Relaxed structures from a DFT study of the step O-H* + O-AlCl2* → (O)2AlCl* + HCl (earlier: AlCl3 monomer binds at O-H and loses Cl as HCl) on amorphous InGaZnO4 with 6.9 OH per nm²

They can include metastable forms, forms that only their symmetry keeps from distorting, and reference structures, such as a clean host or a free molecule. Many lattices were held, and may come from another functional. Learned potentials proposed many of the starting structures, and made any amorphous part.

A slab (1 Al, 2 Cl, 12 Ga, 13 H, 12 In, 55 O and 12 Zn atoms), relaxed in r2SCAN+rVV10 with the first 49 atoms held:
107
Lattice="10.829 0 0 0.3179 10.7511 0 0 0 24" pbc="T T F"
H 6.159 1.301 4.788
H 9.985 6.903 4.75
O 6.706 1.677 5.482
H 1.831 8.44 5.487
O 10.09 6.826 5.7
O 8.868 9.608 5.8
H 6.772 5.285 5.884
O 2.513 8.651 6.131
H 3.297 10.146 6.311
O 6.423 4.947 6.713
Zn 3.717 7.121 6.652
Zn 6.086 3.032 6.78
O 2.601 5.678 6.766
Zn 0.766 6.134 6.838
Ga 9.493 8.29 6.821
In 7.698 0.346 6.874
O 3.888 10.652 6.912
O 5.386 7.717 7.192
O 0.259 7.92 7.801
O 4.489 2.702 7.864
Ga 4.83 9.322 7.923
O 7.258 2.042 8.019
O 1.716 3.176 7.993
Zn 1.709 9.127 7.986
H 9.552 5.044 8.146
O 6.345 10.305 8.126
In 2.622 1.39 8.152
O 10.501 5.272 8.197
O 8.415 7.617 8.2
In 3.377 4.463 8.328
In 6.727 6.307 8.395
O 9.246 10.389 8.537
O 0.994 0.127 8.631
O 3.435 8.629 8.993
In 5.629 1.426 9.35
O 4.987 5.459 9.332
Ga 10.218 0.599 9.431
O 8.09 4.944 9.369
O 9.913 2.411 9.484
Zn 8.079 2.971 9.499
In 7.68 9.351 9.533
In 0.573 3.853 9.64
In 10.23 7.105 9.588
O 3.678 0.929 9.87
O 2.184 5.177 9.933
Zn 4.381 7.154 10.131
O 6.287 7.765 10.135
O 6.467 2.804 10.714
Zn 2.419 8.977 10.718
O 0.553 8.538 10.594
O 6.561 0.068 10.739
O 1.531 2.365 11.025
Zn 5.67 4.567 11.035
O 10.429 5.539 10.957
Ga 8.696 4.991 11.183
O 8.751 8.294 11.207
O 9.981 0.362 11.292
Ga 2.914 1.219 11.598
O 3.297 7.359 11.645
Ga 7.084 7.535 11.824
Ga 10.256 9.335 11.827
O 8.922 3.325 11.942
In 2.266 5.453 12.029
O 7.184 5.706 11.971
O 2.964 10.171 12.084
In 6.529 1.262 12.377
In 10.749 2.189 12.373
O 4.233 4.646 12.381
O 4.406 1.682 12.653
Zn 4.1 8.617 12.929
O 6.005 8.426 12.982
O 0.981 4.079 13.345
Ga 4.723 3.298 13.503
O 1.235 6.689 13.462
O 1.464 1.313 13.596
O 10.723 9.533 13.581
O 6.561 2.996 13.713
Ga 8.33 3.488 13.731
O 7.354 0.014 13.84
Zn 1.791 10.175 13.785
H 1.802 7.332 13.945
O 9.483 2.113 14.198
O 9.152 5.039 14.259
O 2.85 8.663 14.444
Ga 6.868 9.216 14.442
Zn 9.156 0.24 14.481
Ga 0.249 5.464 14.518
O 8.286 8.098 14.735
In 1.664 2.755 15.04
O 3.767 3.27 15.108
H 3.386 8.855 15.23
Zn 10.251 8.549 15.293
Ga 8.503 6.384 15.404
H 3.861 4.07 15.642
O 5.465 9.34 15.592
H 10.139 2.284 15.679
O 10.327 6.721 15.774
O 1.383 4.699 15.897
O 10.315 10.29 16.097
H 5.485 10.112 16.166
O 7.13 5.658 16.299
O 10.852 2.223 16.375
Cl 2.337 0.423 16.592
H 0.972 4.773 16.767
H 6.621 6.319 16.778
Al 0.15 0.58 17.063
Cl 10.714 0.451 19.14

A slab (1 Al, 2 Cl, 12 Ga, 13 H, 12 In, 55 O and 12 Zn atoms), relaxed in rev-vdW-DF2 with the first 49 atoms held:
107
Lattice="10.829 0 0 0.3179 10.7511 0 0 0 24" pbc="T T F"
H 6.159 1.301 4.788
H 9.985 6.903 4.75
O 6.706 1.677 5.482
H 1.831 8.44 5.487
O 10.09 6.826 5.7
O 8.868 9.608 5.8
H 6.772 5.285 5.884
O 2.513 8.651 6.131
H 3.297 10.146 6.311
O 6.423 4.947 6.713
Zn 3.717 7.121 6.652
Zn 6.086 3.032 6.78
O 2.601 5.678 6.766
Zn 0.766 6.134 6.838
Ga 9.493 8.29 6.821
In 7.698 0.346 6.874
O 3.888 10.652 6.912
O 5.386 7.717 7.192
O 0.259 7.92 7.801
O 4.489 2.702 7.864
Ga 4.83 9.322 7.923
O 7.258 2.042 8.019
O 1.716 3.176 7.993
Zn 1.709 9.127 7.986
H 9.552 5.044 8.146
O 6.345 10.305 8.126
In 2.622 1.39 8.152
O 10.501 5.272 8.197
O 8.415 7.617 8.2
In 3.377 4.463 8.328
In 6.727 6.307 8.395
O 9.246 10.389 8.537
O 0.994 0.127 8.631
O 3.435 8.629 8.993
In 5.629 1.426 9.35
O 4.987 5.459 9.332
Ga 10.218 0.599 9.431
O 8.09 4.944 9.369
O 9.913 2.411 9.484
Zn 8.079 2.971 9.499
In 7.68 9.351 9.533
In 0.573 3.853 9.64
In 10.23 7.105 9.588
O 3.678 0.929 9.87
O 2.184 5.177 9.933
Zn 4.381 7.154 10.131
O 6.287 7.765 10.135
O 6.467 2.804 10.714
Zn 2.419 8.977 10.718
O 0.544 8.542 10.619
O 6.532 0.052 10.764
O 10.441 5.538 10.982
O 1.537 2.38 11.075
Zn 5.651 4.565 11.07
Ga 8.695 4.99 11.204
O 8.747 8.295 11.235
O 9.973 0.37 11.314
Ga 2.93 1.216 11.614
O 3.288 7.345 11.654
Ga 7.076 7.541 11.85
Ga 10.257 9.34 11.88
O 8.92 3.326 12
O 7.173 5.701 12.001
In 2.238 5.436 12.062
O 2.952 10.165 12.112
In 6.543 1.259 12.408
In 10.757 2.188 12.44
O 4.227 4.654 12.435
O 4.411 1.674 12.7
O 6.001 8.409 13.046
Zn 4.09 8.584 12.958
O 0.977 4.081 13.422
O 1.227 6.708 13.517
Ga 4.712 3.298 13.568
O 1.471 1.311 13.686
O 10.709 9.544 13.651
O 6.559 2.989 13.769
Ga 8.329 3.509 13.802
Zn 1.798 10.165 13.845
O 7.329 0.01 13.914
H 1.827 7.327 14.017
O 9.487 2.131 14.288
O 9.133 5.07 14.353
O 2.871 8.655 14.509
Ga 6.835 9.208 14.535
Zn 9.123 0.257 14.581
Ga 0.252 5.48 14.602
O 8.265 8.107 14.885
In 1.669 2.75 15.147
O 3.795 3.257 15.207
H 3.455 8.864 15.275
Zn 10.25 8.563 15.402
Ga 8.489 6.385 15.557
H 3.889 4.076 15.731
O 5.417 9.327 15.691
H 10.119 2.314 15.778
O 10.337 6.727 15.895
O 1.421 4.722 15.986
O 10.301 10.311 16.196
H 5.441 10.113 16.263
O 10.828 2.262 16.498
O 7.142 5.624 16.486
Cl 2.336 0.461 16.745
H 0.995 4.788 16.862
H 6.646 6.282 17.003
Al 0.128 0.605 17.192
Cl 10.652 0.453 19.275

A slab (1 Al, 2 Cl, 12 Ga, 13 H, 12 In, 55 O and 12 Zn atoms), relaxed in PBEsol with the first 49 atoms held:
107
Lattice="10.829 0 0 0.3179 10.7511 0 0 0 24" pbc="T T F"
H 6.159 1.301 4.788
H 9.985 6.903 4.75
O 6.706 1.677 5.482
H 1.831 8.44 5.487
O 10.09 6.826 5.7
O 8.868 9.608 5.8
H 6.772 5.285 5.884
O 2.513 8.651 6.131
H 3.297 10.146 6.311
O 6.423 4.947 6.713
Zn 3.717 7.121 6.652
Zn 6.086 3.032 6.78
O 2.601 5.678 6.766
Zn 0.766 6.134 6.838
Ga 9.493 8.29 6.821
In 7.698 0.346 6.874
O 3.888 10.652 6.912
O 5.386 7.717 7.192
O 0.259 7.92 7.801
O 4.489 2.702 7.864
Ga 4.83 9.322 7.923
O 7.258 2.042 8.019
O 1.716 3.176 7.993
Zn 1.709 9.127 7.986
H 9.552 5.044 8.146
O 6.345 10.305 8.126
In 2.622 1.39 8.152
O 10.501 5.272 8.197
O 8.415 7.617 8.2
In 3.377 4.463 8.328
In 6.727 6.307 8.395
O 9.246 10.389 8.537
O 0.994 0.127 8.631
O 3.435 8.629 8.993
In 5.629 1.426 9.35
O 4.987 5.459 9.332
Ga 10.218 0.599 9.431
O 8.09 4.944 9.369
O 9.913 2.411 9.484
Zn 8.079 2.971 9.499
In 7.68 9.351 9.533
In 0.573 3.853 9.64
In 10.23 7.105 9.588
O 3.678 0.929 9.87
O 2.184 5.177 9.933
Zn 4.381 7.154 10.131
O 6.287 7.765 10.135
O 6.467 2.804 10.714
Zn 2.419 8.977 10.718
O 0.553 8.538 10.6
O 6.546 0.063 10.745
O 1.529 2.363 11.037
Zn 5.683 4.573 11.043
O 10.436 5.54 10.959
Ga 8.703 4.989 11.181
O 8.752 8.296 11.21
O 9.979 0.364 11.294
Ga 2.914 1.213 11.601
O 3.29 7.35 11.636
Ga 7.087 7.53 11.823
Ga 10.262 9.341 11.832
O 8.931 3.333 11.967
In 2.275 5.432 12.038
O 7.193 5.701 11.979
O 2.974 10.16 12.087
In 6.52 1.247 12.39
In 10.753 2.185 12.393
O 4.254 4.657 12.392
O 4.404 1.678 12.665
Zn 4.102 8.591 12.918
O 6.002 8.387 13.002
O 0.978 4.062 13.371
Ga 4.724 3.297 13.507
O 1.304 6.655 13.515
O 1.479 1.295 13.6
O 10.721 9.529 13.592
O 6.561 2.978 13.728
Ga 8.328 3.49 13.751
Zn 1.801 10.157 13.789
O 7.629 10.738 13.879
H 1.886 7.314 13.998
O 9.46 2.084 14.207
O 9.148 5.015 14.349
O 2.873 8.653 14.446
Zn 9.111 0.215 14.504
Ga 6.839 9.176 14.479
Ga 0.278 5.451 14.562
O 8.266 8.079 14.815
In 1.685 2.729 15.063
O 3.784 3.276 15.123
H 3.472 8.863 15.203
Zn 10.241 8.549 15.304
Ga 8.524 6.37 15.501
H 10.129 2.256 15.573
H 3.814 4.12 15.614
O 5.412 9.279 15.609
O 10.36 6.727 15.797
O 1.422 4.678 15.936
O 10.285 10.281 16.112
H 5.419 10.07 16.175
O 10.821 2.235 16.336
O 7.222 5.671 16.508
Cl 2.331 0.458 16.613
H 0.976 4.7 16.804
H 6.721 6.368 16.967
Al 0.123 0.603 17.06
Cl 10.694 0.493 19.143

A slab (1 Al, 1 Cl, 12 Ga, 12 H, 12 In, 55 O and 12 Zn atoms), relaxed in r2SCAN+rVV10 with the first 49 atoms held:
105
Lattice="10.829 0 0 0.3179 10.7511 0 0 0 23" pbc="T T F"
H 6.159 1.301 4.788
H 9.985 6.903 4.75
O 6.706 1.677 5.482
H 1.831 8.44 5.487
O 10.09 6.826 5.7
O 8.868 9.608 5.8
H 6.772 5.285 5.884
O 2.513 8.651 6.131
H 3.297 10.146 6.311
O 6.423 4.947 6.713
Zn 3.717 7.121 6.652
Zn 6.086 3.032 6.78
O 2.601 5.678 6.766
Zn 0.766 6.134 6.838
Ga 9.493 8.29 6.821
In 7.698 0.346 6.874
O 3.888 10.652 6.912
O 5.386 7.717 7.192
O 0.259 7.92 7.801
O 4.489 2.702 7.864
Ga 4.83 9.322 7.923
O 7.258 2.042 8.019
O 1.716 3.176 7.993
Zn 1.709 9.127 7.986
H 9.552 5.044 8.146
O 6.345 10.305 8.126
In 2.622 1.39 8.152
O 10.501 5.272 8.197
O 8.415 7.617 8.2
In 3.377 4.463 8.328
In 6.727 6.307 8.395
O 9.246 10.389 8.537
O 0.994 0.127 8.631
O 3.435 8.629 8.993
In 5.629 1.426 9.35
O 4.987 5.459 9.332
Ga 10.218 0.599 9.431
O 8.09 4.944 9.369
O 9.913 2.411 9.484
Zn 8.079 2.971 9.499
In 7.68 9.351 9.533
In 0.573 3.853 9.64
In 10.23 7.105 9.588
O 3.678 0.929 9.87
O 2.184 5.177 9.933
Zn 4.381 7.154 10.131
O 6.287 7.765 10.135
O 6.467 2.804 10.714
Zn 2.419 8.977 10.718
O 0.537 8.559 10.601
O 6.552 0.072 10.747
O 10.423 5.511 10.939
Zn 5.65 4.547 11.083
O 1.497 2.3 11.203
Ga 8.686 4.983 11.184
O 8.744 8.268 11.187
O 9.989 0.381 11.301
Ga 2.979 1.223 11.56
O 3.33 7.423 11.673
Ga 7.077 7.498 11.795
Ga 10.199 9.35 11.818
O 8.871 3.321 11.949
O 7.155 5.681 11.938
In 2.316 5.477 12.027
O 2.864 10.238 12.119
In 6.485 1.325 12.371
O 4.2 4.605 12.371
In 10.662 2.229 12.458
O 4.376 1.709 12.666
O 6.025 8.35 12.966
Zn 4.099 8.64 13.115
O 1.105 6.597 13.335
O 0.933 3.972 13.396
O 10.557 9.551 13.586
Zn 1.642 10.078 13.633
O 6.514 3.039 13.692
Ga 4.634 3.326 13.652
O 7.319 0.061 13.812
Ga 8.267 3.545 13.76
H 1.624 7.306 13.82
O 9.023 5.195 14.095
O 9.481 2.215 14.239
O 2.551 8.468 14.326
Ga 10.899 5.462 14.416
Ga 6.766 9.301 14.385
Zn 9.038 0.391 14.567
O 1.235 0.973 14.618
O 5.051 9.592 14.969
In 1.813 2.973 15.139
O 8.051 8.241 15.117
O 3.766 3.369 15.202
H 2.8 8.601 15.254
Ga 8.429 6.452 15.424
Zn 10.094 8.689 15.385
H 4.823 10.386 15.462
O 10.249 6.842 15.657
O 0.742 4.603 15.973
O 10.249 10.446 16.132
Al 0.655 0.455 16.243
O 7.301 5.38 16.307
H 0.956 5.223 16.677
H 6.589 5.821 16.778
O 0.922 2.034 16.982
Cl 2.375 9.843 17.154
H 0.245 2.614 17.338

A slab (1 Al, 1 Cl, 12 Ga, 12 H, 12 In, 55 O and 12 Zn atoms), relaxed in rev-vdW-DF2 with the first 49 atoms held:
105
Lattice="10.829 0 0 0.3179 10.7511 0 0 0 23" pbc="T T F"
H 6.159 1.301 4.788
H 9.985 6.903 4.75
O 6.706 1.677 5.482
H 1.831 8.44 5.487
O 10.09 6.826 5.7
O 8.868 9.608 5.8
H 6.772 5.285 5.884
O 2.513 8.651 6.131
H 3.297 10.146 6.311
O 6.423 4.947 6.713
Zn 3.717 7.121 6.652
Zn 6.086 3.032 6.78
O 2.601 5.678 6.766
Zn 0.766 6.134 6.838
Ga 9.493 8.29 6.821
In 7.698 0.346 6.874
O 3.888 10.652 6.912
O 5.386 7.717 7.192
O 0.259 7.92 7.801
O 4.489 2.702 7.864
Ga 4.83 9.322 7.923
O 7.258 2.042 8.019
O 1.716 3.176 7.993
Zn 1.709 9.127 7.986
H 9.552 5.044 8.146
O 6.345 10.305 8.126
In 2.622 1.39 8.152
O 10.501 5.272 8.197
O 8.415 7.617 8.2
In 3.377 4.463 8.328
In 6.727 6.307 8.395
O 9.246 10.389 8.537
O 0.994 0.127 8.631
O 3.435 8.629 8.993
In 5.629 1.426 9.35
O 4.987 5.459 9.332
Ga 10.218 0.599 9.431
O 8.09 4.944 9.369
O 9.913 2.411 9.484
Zn 8.079 2.971 9.499
In 7.68 9.351 9.533
In 0.573 3.853 9.64
In 10.23 7.105 9.588
O 3.678 0.929 9.87
O 2.184 5.177 9.933
Zn 4.381 7.154 10.131
O 6.287 7.765 10.135
O 6.467 2.804 10.714
Zn 2.419 8.977 10.718
O 0.529 8.564 10.617
O 6.522 0.056 10.768
O 10.432 5.516 10.97
Zn 5.635 4.544 11.105
O 1.52 2.315 11.227
Ga 8.676 4.999 11.212
O 8.737 8.284 11.225
O 9.972 0.387 11.318
Ga 3.001 1.212 11.582
O 3.296 7.371 11.661
Ga 7.063 7.538 11.842
Ga 10.216 9.352 11.877
O 8.866 3.33 11.994
O 7.142 5.705 11.981
In 2.287 5.402 12.071
O 2.865 10.222 12.139
In 6.508 1.301 12.407
O 4.215 4.599 12.432
In 10.665 2.233 12.467
O 4.387 1.687 12.725
O 6.014 8.412 13.041
Zn 4.104 8.498 13.076
O 1.154 6.586 13.443
O 0.973 3.949 13.466
O 10.625 9.549 13.647
Ga 4.645 3.312 13.729
Zn 1.721 10.07 13.73
O 6.534 3.008 13.756
Ga 8.291 3.53 13.83
O 7.343 0.044 13.881
H 1.711 7.264 13.941
O 9.044 5.179 14.196
O 9.538 2.201 14.288
O 2.702 8.466 14.412
Ga 10.935 5.439 14.529
Ga 6.779 9.297 14.529
Zn 9.057 0.387 14.674
O 1.335 0.889 14.826
O 8.122 8.193 15.103
In 1.843 2.907 15.255
O 3.798 3.384 15.301
H 3.053 8.64 15.314
O 5.208 9.517 15.428
Zn 10.136 8.658 15.453
Ga 8.449 6.422 15.552
O 10.289 6.807 15.793
H 5.112 10.351 15.919
O 0.731 4.523 16.092
O 10.247 10.416 16.239
Al 0.696 0.367 16.433
O 7.308 5.379 16.471
H 1.021 5.146 16.781
H 6.593 5.86 16.921
O 0.984 1.962 17.167
Cl 2.298 9.653 17.37
H 0.31 2.537 17.563

A slab (1 Al, 1 Cl, 12 Ga, 12 H, 12 In, 55 O and 12 Zn atoms), relaxed in PBEsol with the first 49 atoms held:
105
Lattice="10.829 0 0 0.3179 10.7511 0 0 0 23" pbc="T T F"
H 6.159 1.301 4.788
H 9.985 6.903 4.75
O 6.706 1.677 5.482
H 1.831 8.44 5.487
O 10.09 6.826 5.7
O 8.868 9.608 5.8
H 6.772 5.285 5.884
O 2.513 8.651 6.131
H 3.297 10.146 6.311
O 6.423 4.947 6.713
Zn 3.717 7.121 6.652
Zn 6.086 3.032 6.78
O 2.601 5.678 6.766
Zn 0.766 6.134 6.838
Ga 9.493 8.29 6.821
In 7.698 0.346 6.874
O 3.888 10.652 6.912
O 5.386 7.717 7.192
O 0.259 7.92 7.801
O 4.489 2.702 7.864
Ga 4.83 9.322 7.923
O 7.258 2.042 8.019
O 1.716 3.176 7.993
Zn 1.709 9.127 7.986
H 9.552 5.044 8.146
O 6.345 10.305 8.126
In 2.622 1.39 8.152
O 10.501 5.272 8.197
O 8.415 7.617 8.2
In 3.377 4.463 8.328
In 6.727 6.307 8.395
O 9.246 10.389 8.537
O 0.994 0.127 8.631
O 3.435 8.629 8.993
In 5.629 1.426 9.35
O 4.987 5.459 9.332
Ga 10.218 0.599 9.431
O 8.09 4.944 9.369
O 9.913 2.411 9.484
Zn 8.079 2.971 9.499
In 7.68 9.351 9.533
In 0.573 3.853 9.64
In 10.23 7.105 9.588
O 3.678 0.929 9.87
O 2.184 5.177 9.933
Zn 4.381 7.154 10.131
O 6.287 7.765 10.135
O 6.467 2.804 10.714
Zn 2.419 8.977 10.718
O 0.541 8.553 10.606
O 6.542 0.07 10.749
O 10.43 5.514 10.942
Zn 5.655 4.548 11.08
O 1.499 2.295 11.218
Ga 8.693 4.979 11.18
O 8.745 8.266 11.182
O 9.986 0.379 11.298
Ga 2.979 1.213 11.56
O 3.333 7.416 11.675
Ga 7.079 7.489 11.794
Ga 10.203 9.351 11.816
O 8.889 3.33 11.97
In 2.325 5.462 12.036
O 7.168 5.672 11.952
O 2.869 10.226 12.124
In 6.479 1.304 12.384
O 4.217 4.601 12.379
In 10.673 2.212 12.485
O 4.374 1.691 12.678
O 6.031 8.327 12.981
Zn 4.109 8.59 13.139
O 0.927 3.941 13.435
O 1.144 6.547 13.392
O 10.555 9.547 13.587
Zn 1.642 10.068 13.631
O 6.515 3.013 13.708
Ga 4.633 3.311 13.656
Ga 8.27 3.524 13.772
O 7.281 0.036 13.857
H 1.671 7.291 13.867
O 9.466 2.174 14.243
O 9.007 5.152 14.222
O 2.544 8.451 14.323
Ga 6.77 9.248 14.425
Ga 10.908 5.432 14.469
Zn 9.006 0.363 14.589
O 1.237 0.959 14.619
O 5.061 9.455 15.056
In 1.836 2.95 15.161
O 3.786 3.366 15.217
O 8.073 8.209 15.15
H 2.776 8.606 15.269
Zn 10.093 8.673 15.375
Ga 8.46 6.432 15.547
H 4.823 10.267 15.535
O 10.289 6.836 15.698
O 0.727 4.55 16.036
O 10.229 10.423 16.147
Al 0.65 0.427 16.243
O 7.368 5.486 16.593
H 1.031 5.194 16.699
O 0.961 1.997 17.01
H 6.698 6.032 17.036
Cl 2.371 9.782 17.13
H 0.275 2.614 17.317
